With VASP (PBE-TS), we obtain for the CAN-structured SiO2 molecular sieve under 8 bar at 400 K (20% xenon in krypton, pressure swing down to 0.02 bar) a working capacity of 0.737 mmol/g and a desorption percentage of 86.0 %.